DFT results

At the r2SCAN+rVV10//rev-vdW-DF2 level, the reaction Ti(cyclo[CCHCHCHCH])* → Ti* + cyclo[CCHCHCHCH]* on Si/Ti-terminated C54-TiSi2(131) (axes a < b < c) (remark: this method puts whole depositions too far uphill) shows a reaction energy (each species adsorbed separately) of 0.49 eV.
At the PBEsol ΔSCF on r2SCAN geometries level, substitutional S on the O site next to substitutional Sn on the Hf site (S_O–Sn_Hf) in baddeleyite-type HfO2 (charge 0, on the O site with 3 Hf at 2.04 to 2.14 Å, atom: S with 1 Sn at 2.31 Å, 4 Hf at 2.43 to 3.12 Å and 6 O at 2.69 to 2.89 Å, part of the defect) (remark: such values missed their lab check, which had only other elements) shows a core-level S 2p binding-energy shift (relative to S on O's site at charge 0) of 0.48 eV.
According to PBE0-D3(BJ)/SMD//B3LYP-D4, Si-N bond breaking by HF2⁻(aq) in SiCN modeled as a SiF3-N(CH3)2 cluster (with 3 extra explicit water molecules and 1 M etchant, via an associative route) (remark: this method missed its lab check; ωB97M-V's Si-N barriers are far below those from measured etch rates) has a Gibbs energy barrier at 25 °C (largest rise from the reactants or any minimum reached first) of 56.1 kJ/mol and a log10 of the Eyring rate per bond in s⁻¹ (25 °C, 1 mol/L of etchant) of 3.0.
According to DD-RSH-CAM, Be on Cd's site in zinc-blende CdS in F-43m has a transition level above valence band (+2/0) of 0.38 eV and a transition level below conduction band (+2/0) of 2.30 eV.
According to optB88-vdW//rev-vdW-DF2, the reaction Ru(Me-amd)2(CO)2* + O* → Ru(Me-amd)2(CO)* + CO2* on Ru(0001) (Me-amd: N,N'-dimethylacetamidinate) (remark: the same calculation in rev-vdW-DF2 missed its lab check; the saddle is only one stage's, and another may be higher; a lower path, on which other bonds change too, may exist; the barrier may be far too high, as the path may not begin at the reactant's lowest pose; DFT didn't follow the whole path) has an activation barrier from the separately adsorbed reactants of 2.19 eV.
At the r2SCAN ΔSCF on r2SCAN+rVV10 geometries level, a surface In atom (bonded to 5 O, and to F of the adsorbate; 0.8 Å below the adsorbate-free surface's top heavy atom; one of 2 alike) beside reacted XeF2 (split into FXe (on O) and F (on In)) on (111)-oriented bixbyite In2O3 with a bare surface (θ = 0.56 nm⁻²) (remark: its lab check passed, but had no case like this; its calibration, in a metal, may not carry over; other products may be lower) shows a core-level In 3d5/2 binding energy (from the vacuum level of the adsorbate-free surface, calibrated to one measured line) of 449.53 eV.
According to GGA-PBEsol, the band of the Si-O stretch of OH bonded to Ga and Si (one mode per cell) at the reacting site after the step O-SiH2(NHtBu)* + H2O → O-SiH2(OH)* + tBuNH2 (earlier: SiH2(NHtBu)2 binds at O-H and loses NHtBu as tBuNH2) on OH-terminated amorphous InGaZnO4 (6.9 OH nm⁻²) (computational cell 1.2 nm² in area) (remark: one small patch, and a learned potential made the glass; the product may have lower forms) has a mean length of the stretching bonds of 1.682 Å.
According to r2SCAN with half a core hole, an O atom (neighbours Zn at 1.91 Å (which has 3 O), Zn at 1.95 Å (4 O), Zn at 2.00 Å (4 O), Zn at 2.07 Å (5 O); 2.73 Å from the defect) at an O vacancy (charge 0; the missing O was bonded to 1 In and 3 Zn; nearest metals In at 1.9 Å, Zn at 2.0 Å, Zn at 2.5 Å, Zn at 2.6 Å and Zn at 3.3 Å) in amorphous In-Zn oxide (In:Zn = 1:2) (1 eV broadening, energy scale calibrated to ZnO's measured peak) (remark: not checked against measurements; a learned potential made the glass; the structure isn't a minimum in HSE06; includes a lasting rearrangement of the glass) has a peak cross-section of the O K-edge absorption (1st of 3 peaks) of 1.10 Mb, a peak cross-section of the O K-edge absorption (2nd of 3 peaks) of 1.05 Mb and a peak cross-section of the O K-edge absorption (3rd of 3 peaks) of 0.69 Mb.
At the rev-vdW-DF2 level, N2O* → NO* + N* on Rh(111) precovered with 9.9 O/nm² (slab area 1.01 × 10⁻¹⁴ cm² per cell) (remark: this method missed its lab check on clean surfaces' barriers; the barrier may be far too high, as the path may not begin at the reactant's lowest pose; the layer rearranges into a higher form than its reference, and a lower one may exist; the search may have missed a lower arrangement of the layer; the saddle is mainly another motion than the bond's breaking; it binds differently on the clean surface) shows an energy of the transition state less that on the clean surface, both relative to the gas of 1.66 eV.
According to HSE, N on the Si site near the interface of Si2N2O on Si(001) (depth in Si = 3.9 Å, relative to interface 1) (remark: one site in one model; this method missed its lab check) has a transition level above valence band of Si (0/-1) of 0.78 eV.
According to r²SCAN, substitutional Cl on the S site next to an interstitial H atom (Cl_S–H_i) in zinc-blende ZnS in No. 216 (charge 0, C2v symmetry, local vibrational mode: the highest of 4, an asymmetric Zn-H-Zn stretch) has a share of the mode's kinetic energy (on the defect's H) of 0.99 and an angle of the motion from a ⟨110⟩ direction (for the defect's H) of 0 degrees.
According to r2SCAN+rVV10, the reaction O-H* + InEt3 → O-InEt2* + C2H6 (first ligand exchange) on hydroxylated α-Al2O3(0001), with 15.3 bridging OH per nm² (1.37 nm² cell) has a H-C distance at the transition state (a bond that the reaction forms) of 1.33 Å, a In-O distance at the transition state (a bond that the reaction forms) of 3.03 Å, a O-H distance at the transition state (a bond that the reaction breaks) of 1.35 Å, a In-C distance at the transition state (a bond that the reaction breaks) of 2.48 Å and a lower bound on the transition state's imaginary frequency of 1112 cm-1.
According to HSE, substitutional N on the O site next to substitutional N on the O site (N_O–N_O) in zircon-type HfSiO4 (charge +1, spin 1/2, about C1 symmetry, nucleus: Hf with 7 O at 2.09 to 2.28 Å and 1 N at 2.39 Å, 3.27 Å from the atom with the most spin) (remark: a lower, rearranged state exists; the isotropic part lacks core polarization) has an isotropic ¹⁷⁷Hf hyperfine coupling a of 42.6 MHz and an axial ¹⁷⁷Hf hyperfine coupling b (A∥ = a + 2b) of 5.19 MHz.
At the optB88-vdW//rev-vdW-DF2 level, SiH3SiH2 adsorbed on Si-terminated IrSi(011) (axes b < a < c) precovered with 2.5 CH2CHCH2 per nm² (slab area 1.57 × 10⁻¹⁴ cm² per cell) (remark: the same calculation in rev-vdW-DF2 missed its lab check on clean surfaces; an adsorbate has partly split) shows a change in adsorption energy from the clean surface (positive if weaker) of 0.32 eV.
According to HSE06 (partly with r2SCAN force constants) + T-matrix and Boltzmann transport, substitutional H on the N site (H_N) in c-BN (neutral charge state, relaxed off-site H, defect density 1e20 cm^-3, relaxation time approximation at 300 K) (remark: the same calculation in r2SCAN missed its lab check; from a small supercell, whose images affect the defect strongly; rough, as a distortion around the defect is nearly unstable) has a phonon frequency (below which 50% of the heat is carried) of 5.8 THz and a phonon mean free path (below which 50% of the heat is carried) of 410 nm.
At the HSE level, an interstitial Cr atom (Cr_i) in monoclinic As2Se3 in No. 14 (remark: a lower state may be missing; this method missed its lab check on levels) shows a zero phonon line (hole capture at charge +1) of 1.27 eV, a relaxation energy (hole capture at charge +1) of 0.19 eV, a mean phonon energy (hole capture at charge +1) of 17 meV, a lower bound on the Huang Rhys factor (hole capture at charge +1) of 11.3, a classical barrier to nonradiative capture (hole capture at charge +1) of 1.51 eV and an emission peak if radiative (hole capture at charge +1) of 1.08 eV.
At the r2SCAN+rVV10 level, the Sb_n cluster (n = 6) on a 4H-SiC(0001) slab with all top Si atoms singly H-terminated (minimum-energy configuration found, non-reacted with the surface) (remark: this method missed its lab check; rests on an intact structure that is metastable against reacting with the surface) shows a binding energy per atom against isolated adatoms (positive if bound) of 2.18 eV and an energy to detach one atom as an isolated adatom of 2.68 eV.
According to harmonic transition-state theory on optB88-vdW//rev-vdW-DF2, the reaction HfH(cyclo[CCHCHCHCH])Cp(NH)* → HfH(cyclo[CCHCHCHCH])(NH)* + (Cp)* on Hf/N-terminated HfN(100) (remark: the same calculation in rev-vdW-DF2 missed its lab check on barriers; the saddle has no imaginary mode on a rigid slab; the barrier may be too low, as DFT didn't follow the whole path) has a log10 of the forward rate constant in s⁻¹ (200 °C) of 2.7, a log10 of the forward rate constant in s⁻¹ (300 °C) of 4.3, a log10 of the forward rate constant in s⁻¹ (400 °C) of 5.5 and a log10 of the backward rate constant in s⁻¹ (300 °C, per site at unit coverages) of 4.6.
At the PBEsol (partly with r2SCAN force constants) + T-matrix and Boltzmann transport level, substitutional K on the Si site (K_Si) in beta-Si3N4 (defect charge -3, off-center K resembling an interstitial next to a vacancy, scattering by free carriers excluded, mean over crystal directions) (remark: the same calculation in r2SCAN missed its lab check on dopants that give free carriers; the defect's scattering is probably a little low; this method makes the pure crystal's conductivity far too high; rough, as a distortion around the defect is nearly unstable) shows a lattice thermal conductivity at 300 K (1e17 defects/cm³) of 162 W/(m K), a lattice thermal conductivity at 300 K (1e18 defects/cm³) of 159 W/(m K), a lattice thermal conductivity at 300 K (1e19 defects/cm³) of 131 W/(m K) and a lattice thermal conductivity at 300 K (1e20 defects/cm³) of 63.3 W/(m K).
According to HSE06 ΔSCF on r2SCAN geometries, an In atom (with a share of the trapped electrons; neighbours O at 2.18, 2.22, 2.24 and 2.45 Å; nearest metal Ga at 2.68 Å; 1.72 Å from the defect) at an O vacancy holding one H (charge -1; as H on metal; the missing O was bonded to 1 In and 2 Ga; nearest metals Ga at 1.6 Å, In at 1.7 Å, Ga at 2.1 Å, In at 3.5 Å and In at 3.6 Å) in amorphous InGaZnO_x (In/Ga/Zn molar ratio 4/1/1) (remark: not checked against measurements; a learned potential made the glass; it may ionize in a larger cell; metals trap two of the electrons, and in HSE06 such forms are almost never as stable as charge +1; without the cell's charged background, about 0.2 eV higher per unit of positive charge) has a core-level In 3d binding-energy shift (relative to its element's mean in the defect-free film) of -0.37 eV.
At the DD-PBE0 on HSE06 geometries level, substitutional N on the O site next to substitutional Sn on the Ga site (N_O–Sn_Ga) in beta-Ga2O3 (charge state +1, S = 1/2, at the Ga site coordinated by 6 O (average distance 2.00 Å) and the O site coordinated by 3 Ga (average distance 1.87 Å), approximately Cs symmetry) shows a net spin on all the Ga atoms of -0.01 electrons, a net spin on all the N atoms of 0.88 electrons, a net spin on all the O atoms of 0.13 electrons and a net spin on all the Sn atoms of 0.00 electrons.
At the r²SCAN level, Br-doped wurtzite CdS (P6₃mc) with Br on 1.39% of the S sites (2.8×10²⁰ cm⁻³) (periodically repeated neutral impurity, at the pure host's r2SCAN+rVV10 lattice constants, SOC not included) (remark: the same calculation in HSE06 missed its lab check) shows an optical effective mass along c (undoped host with as many electrons in rigid bands) of 0.287 m_e and an optical effective mass perpendicular to c (undoped host with as many electrons in rigid bands) of 0.314 m_e.
At the harmonic transition-state theory on rev-vdW-DF2 level, scission of surface-bound Co(CO)2(NO) into surface-bound Co(CO)(NO) and CO on Co(0001) (remark: this method missed its lab check on barriers; a ligand is bound by another atom than usual) shows a log10 of the forward rate constant in s⁻¹ (400 °C) of 10.3.
At the DD-PBE0 on HSE06 geometries level, substitutional N on the O site next to substitutional N on the O site (N_O–N_O) in anatase (TiO2) (charge +1, spin 1/2, about Cs symmetry, nucleus: O with 3 Ti at 1.92 to 1.99 Å, 2.9 Å from the atom with the most spin, mean of 2 alike) (remark: this charge is never the stable one) shows an isotropic ¹⁷O hyperfine coupling a of -2.49 MHz, an axial ¹⁷O hyperfine coupling b (A∥ = a + 2b) of -2.56 MHz, a quadrupole coupling eQVzz/h of ¹⁷O of -1.03 MHz and a net spin on the atom (in its Voronoi cell) of 0.019 electrons.